r2SCAN+rVV10//rev-vdW-DF2 gives Rh(Me-amd)(CO)<sub>2</sub>* → Rh(CH<sub>3</sub>NC(CH<sub>3</sub>)NCH<sub>2</sub>)(CO)<sub>2</sub>* + H* over Rh(111) at 11.4 preadsorbed Al per nm² (1.57 nm² cell, Me-amd: N,N'-dimethylacetamidinate) (remark: the same calculation in rev-vdW-DF2 missed its lab check on clean surfaces' barriers; the surface itself rearranges; the layer rearranges into a higher form than its reference, and a lower one may exist; an adsorbed state may be short-lived; it may split as it lands; the layer has a lower arrangement that the search missed; the search may have missed a lower arrangement of the layer; the slab's lower magnetic state isn't used) a barrier height from the adsorbed reactant to the transition state of 1.04 eV.
CCSD(T)//ωB97X-D3(BJ) predicts that gaseous CoMe(CO)3 (name: tricarbonyl(methyl)cobalt) (remark: not checked against measurements; a ground state's spin is unsure; spin-contaminated) has an AEA of 1.41 eV.
HISS gives a complex of hydrogen with silicon-site boron close to where Si<sub>3</sub>N<sub>4</sub> meets (001)-oriented Si (3.8 Å from interface 1 on the Si side) (remark: one site in one model; not checked against measurements) a passivation reaction energy ΔE<sub>r</sub> (products minus reactants, H<sub>2</sub> molecules as the atom reservoir, E<sub>F</sub> at mid-gap of Si) of -0.17 eV.
HSE06 on r2SCAN geometries gives an O atom (bonded to 2 Ga and 1 Zn; to 3 Ga and 1 Zn without the defect; 2.64 Å from the defect) at an O vacancy (charge +2; the missing O was bonded to 2 Ga and 2 Zn; nearest metals Ga at 2.2 Å, Zn at 2.4 Å, Ga at 2.4 Å, Zn at 2.7 Å and Zn at 2.8 Å) in amorphous GaZnO_x (Ga/Zn = 2/1) (remark: such values missed their lab check; a learned potential made the glass) a ¹⁷O C_Q of 5.46 MHz.